First-principles data

Calculations on ordered Sn0.25Si0.75 (P-3m1, no. 164) (at 3 GPa) with GFN1-xTB (tight binding) yield a mean atomic volume of 23.2 Å³ per atom.
With HSE06, we obtain for Sr2RuGa (R3m) (-1.5% biaxial strain in the (0001) plane) a mean atomic volume of 32.4 Å³ per atom.